DFT results

compound	theory	remark	work of separation [J/m²]
the Σ17 (334)[1-10] symmetric tilt grain boundary in fcc Ir	r²SCAN	not checked against measurements	4.09